DFT results

CdCu2SnTe4 in Pmm2 by PBEsol => reflectance at 589 nm 34.58 %, index of refraction at 589 nm 3.373, absorption index k at 589 nm 1.224, index of refraction at 193 nm 1.301, absorption index k at 193 nm 2.125